First-principles data

Crystal	Space group	Case	Functional	Remark	E_form [eV]
MnAl5	P-62m	neutral Mn vacancy, 36-atom cell, Mn-rich	DFT-PBEsol	doubtful	2.65
tetragonal intermetallic Y4Ag	I4/mmm, #139	neutral Ag self-interstitial, 25-atom cell, Ag-rich	MS-B86bl	doubtful: it includes the strain energy of another functional's geometry	0.35
MgZn2O3	Pm	neutral Mg vacancy (site 2 of 2), 24-atom cell, from the pure elements	r2SCAN+D3(BJ)	-	8.74
orthorhombic Sc5Ga2Si (scandium gallium silicide)	Fmmm, #69	neutral Ga-on-Sc antisite (14-fold site), 32-atom cell, from the pure elements	DFT-HSE06	doubtful: it includes the strain energy of another functional's geometry	0.13
RuRh2Pt	I-4m2	neutral Pt-on-Rh antisite (site 1 of 2), 32-atom cell, from the pure elements	r2SCAN+SOC	doubtful: it includes the strain energy of another functional's geometry	-0.05
hexagonal intermetallic BaAg2Sn3	P6/mmm, #191	neutral vacancy on the Ag sublattice, 36-atom cell, from the pure elements	MACE-MPA-0 (machine-learned potential)	-	0.13
hexagonal Zr4GaSnN2 (zirconium gallium tin nitride)	P-6m2, #187	neutral Zr self-interstitial, 32-atom cell, from the pure elements	optB88-vdW	doubtful: it includes the strain energy of another functional's geometry	2.21
AuSbS2	P-1	neutral S vacancy (3-fold site), 32-atom cell, from the pure elements	DFT-r2SCAN	doubtful: it includes the strain energy of another functional's geometry	1.60
trigonal TiNbWN3 (titanium niobium tungsten nitride)	P3m1, #156	neutral Nb-on-W antisite, 24-atom cell, from the pure elements	DFT-r2SCAN	-	-2.03
W5AlN6	P3m1	neutral Al vacancy, 48-atom cell, from the pure elements	DFT-HSE06	doubtful: it includes the strain energy of another functional's geometry	4.78
orthorhombic Cd2HgS2Te	Imm2, #44	neutral vacancy on the Cd sublattice, 30-atom cell, from the pure elements	BLYP	doubtful: it includes the strain energy of another functional's geometry	2.25
hexagonal CsRbY2Se4 (cesium rubidium yttrium selenide)	P-6m2, #187	neutral Rb-on-Cs antisite, 32-atom cell, from the pure elements	DFT-r2SCAN	-	0.05
trigonal Ga6Al2N7P	P3m1, #156	neutral vacancy on the N sublattice (site 4 of 7), 48-atom cell, from the pure elements	DFT-PBEsol	-	3.70
BaTiNiAs2	I-4m2	neutral As vacancy, 25-atom cell, from the pure elements	MS1	doubtful: it includes the strain energy of another functional's geometry	3.44
triclinic InHS	P-1, #2	neutral vacancy on the In sublattice, 24-atom cell, from the pure elements	r2SCAN+D3(BJ)	doubtful: it includes the strain energy of another functional's geometry	3.16
monoclinic intermetallic Pt2NiAgCu8	P2/m, #10	neutral vacancy on the Cu sublattice (site 5 of 5), 24-atom cell, from the pure elements	DFT-PBEsol	-	1.57
rhombohedral Lu2ScAlO6 (lutetium scandium aluminum oxide)	R3, #146	neutral vacancy on the Lu sublattice (site 1 of 2), 40-atom cell, from the pure elements	MACE-MPA-0 (machine-learned potential)	-	11.78
Hf2Fe2Zn	P4/mbm	neutral Zn vacancy, 30-atom cell, from the pure elements	PET-OMat-S (machine-learned potential)	-	2.42
orthorhombic intermetallic Sr5Au2Ga	Fmmm, #69	neutral vacancy on the Sr sublattice (4-fold site), 32-atom cell, from the pure elements	DFT-PBEsol	doubtful: it relaxed to a cell whose proportions differ from the given one's by over 8%	0.77
trigonal Sr3NiAl3Ge2 (strontium nickel aluminum germanide)	P31m, #157	neutral vacancy on the Al sublattice, 27-atom cell, from the pure elements	DFT-r2SCAN	-	1.17
tetragonal YIr4Ge6 (yttrium iridium germanide)	I-42m, #121	neutral interstitial H, 33-atom cell, from the pure elements	DFT-r2SCAN	-	0.95
Mg3Y3Cu2Ga	P31m	neutral Cu vacancy, 27-atom cell, from the pure elements	DFT-HSE06	doubtful: it includes the strain energy of another functional's geometry	1.16
rhombohedral Sn2Ge2STe3	R3m, #160	neutral vacancy on the Sn sublattice (3-fold site), 32-atom cell, from the pure elements	DFT-r2SCAN	doubtful	0.36
orthorhombic Ga7AlSb8 (gallium aluminum antimonide)	Pmm2, #25	neutral vacancy on the Ga sublattice (site 1 of 5), 32-atom cell, from the pure elements	DFT-r2SCAN	-	2.44